DFT results

compound	space group	theory	result
K3HF2	No. 71	DFT (r2SCAN)	Bader partial charge averaged over K sites 0.84 e; Bader partial charge averaged over H sites -0.76 e; Bader partial charge averaged over F sites -0.88 e
Ti2Mn2CoRhSi2	No. 115	DFT (r2SCAN)	Bader partial charge averaged over Ti sites 1.36 e; Bader partial charge averaged over Mn sites -0.20 e; Bader partial charge averaged over Co sites -0.75 e; Bader partial charge averaged over Rh sites -1.27 e; Bader partial charge averaged over Si sites -0.15 e
Ba4GaNb3O12	No. 229	DFT (r2SCAN)	second-order elastic constant C11 280 GPa; second-order elastic constant C12 122 GPa; second-order elastic constant C44 98.7 GPa
LiBaAuSe2	No. 67	r2SCAN+rVV10	Bader partial charge averaged over Li sites 0.89 e; Bader partial charge averaged over Ba sites 1.46 e; Bader partial charge averaged over Au sites -0.16 e; Bader partial charge averaged over Se sites -1.09 e
FeAu5	No. 12	DFT (r2SCAN)	ΔH_f 0.1 eV per atom
Rh2Pd3	No. 166	DFT (r2SCAN)	closest Rh–Rh contact distance 2.62 Å; minimum rhodium–palladium bond distance d_min 2.73 Å; closest Pd–Pd contact distance 2.74 Å
C20H10F2N2O2	No. 2	r2SCAN+rVV10	C 2p orbital occupancy per atom 2.6; band center ε_2p − E_VBM of occupied C states -5.30 eV; H 1s orbital occupancy per atom 0.7; band center ε_1s − E_VBM of occupied H states -6.28 eV; O 2p orbital occupancy per atom 4.1; band center ε_2p − E_VBM of occupied O states -5.15 eV
In3Sn4	No. 139	DFT (r2SCAN)	calculated band gap 0.0 eV